- TaV2W3C3 (space group P3m1), on the lattice of TaNb2W3C3: r²SCAN resistivity at 300 K 21.9 μΩ cm
- MoWB (molybdenum tungsten boride) (space group Cmcm, orthorhombic): r²SCAN resistivity at 300 K 14.9 μΩ cm
- ScVB4 (scandium vanadium boride) (space group Immm, orthorhombic): PBEsol resistivity at 300 K 10.5 μΩ cm
- Au-Al compound Au3Al (space group R-3m, rhombohedral): PBEsol resistivity at 300 K 10.8 μΩ cm
- MgZr4Zn (space group P4/mmm): PBEsol resistivity at 300 K 86.8 μΩ cm
- Au (space group R-3m, rhombohedral): r²SCAN resistivity at 300 K 3.6 μΩ cm [lab value: Au (Fm-3m): resistivity = 2.35 μΩ cm (DC)]
- Hf-Ir-Ga compound HfIrGa5 (space group P4/mmm, tetragonal): r²SCAN resistivity at 300 K 30.3 μΩ cm
- Ca2AuZn3 (space group R-3m): r²SCAN resistivity at 300 K 15.4 μΩ cm
- Mg-Au-Ag compound Mg3AuAg2 (space group P4/mmm, tetragonal): r²SCAN resistivity at 300 K 5.1 μΩ cm
- Ti-W-Al compound TiWAl (space group Cmcm, orthorhombic), fixed VWAl cell: r²SCAN resistivity at 300 K 33.5 μΩ cm
- Ti2ZrMoN4 (titanium zirconium molybdenum nitride) (space group P-6m2, hexagonal): r²SCAN (remark: doubtful) resistivity at 300 K 158.9 μΩ cm
- Ti-V-Mo-Ru compound TiVMoRu (space group F-43m, cubic): PBEsol resistivity at 300 K 12.9 μΩ cm
- Ru-Rh-Pt compound Ru3Rh2Pt (space group P3m1, trigonal): PBEsol resistivity at 300 K 11.3 μΩ cm
- HfNbN2 (hafnium niobium nitride) (space group Pmma, orthorhombic): PBEsol resistivity at 300 K 26.4 μΩ cm
- Ta4CoP (space group I422): r²SCAN (remark: doubtful) resistivity at 300 K 78.9 μΩ cm
- Be-Zn compound Be2Zn (space group Fd-3m, cubic): r²SCAN resistivity at 300 K 9.5 μΩ cm
- Ca2IrB (space group R3m): r²SCAN resistivity at 300 K 17.0 μΩ cm
- ScPdGe (scandium palladium germanide) (space group P-62m, hexagonal): r²SCAN resistivity at 300 K 49.8 μΩ cm
- Mg-Sn-Cu compound MgSnCu4 (space group F-43m, cubic): PBEsol resistivity at 300 K 9.1 μΩ cm
- Zr2TaIr (space group P42/mmc): r²SCAN resistivity at 300 K 78.3 μΩ cm
- TaNb2HfN4 (tantalum niobium hafnium nitride) (space group Pmm2, orthorhombic): PBEsol resistivity at 300 K 26.3 μΩ cm
- CaAuCuSi2 (calcium gold copper silicide) (space group I-4m2, tetragonal), fixed CaNiCuSi2 cell: r²SCAN resistivity at 300 K 7.9 μΩ cm
- Ti2S (titanium sulfide) (space group P63/mmc, hexagonal): PBEsol (remark: doubtful) resistivity at 300 K 96.8 μΩ cm [lab value: Ti2S (Pnnm): resistivity = 300 μΩ cm (293 K)]
- Ti2HfC (titanium hafnium carbide) (space group P63/mmc, hexagonal): r²SCAN resistivity at 300 K 41.2 μΩ cm